PBEsol gives hexagonal CaH6LuNa (P-6) (biaxially strained by +1.6% in the (11-20) plane) an elastic strain energy of 1.698 meV/atom and a mean in-plane normal stress in the tension-positive convention of 1.909 GPa.
HSE06+D3 gives rhombohedral CO2 (R-3c) (under an applied pressure of 2 GPa) a ΔV/V of -15.12 %.
PBEsol gives Ni2Ir2GeSi (P4/mmm) an enthalpy of formation of -0.26 eV/atom.
r2SCAN gives orthorhombic Fe4MnNi2Pd (Pmmm) a N(E) within ~0.2 eV of EF of 0.420 states/eV per atom, a spin polarization near the Fermi level of -39.39 % and a max. atomic spin moment ms of 3.653 μB.
r2SCAN predicts that cubic AsF6LiRb2 (Fm-3m) (-2.4% uniaxial deformation along [001]) has an elastic strain energy of 1.070 meV/atom and a uniaxial stress (tension positive) of -1.016 GPa.
r2SCAN gives tetragonal Cr2FeGaN (P4/mmm) a N(E) within ~0.2 eV of EF of 0.690 states/eV per atom, a spin polarization near the Fermi level of 13.96 %, a Hill-averaged shear modulus GH of 58.64 GPa, a Hill-averaged Young's modulus of 147.2 GPa, a C11 of 169.1 GPa and a C12 of 30.21 GPa.
PBEsol gives tetragonal AlNaSe2 (I-42d) (+0.8% uniaxial deformation along [110]) an orientationally averaged effective hole mass (harmonic average) of 0.550 mₑ, an elastic strain energy of 0.006 meV/atom and a uniaxial stress (tension positive) of 0.011 GPa.
PET-OMat-S (machine-learned potential) gives trigonal Mn5NiRh4 (P3m1) (remark: without LO-TO splitting) a maximum zone-center phonon frequency (no LO-TO splitting) of 304 cm⁻¹.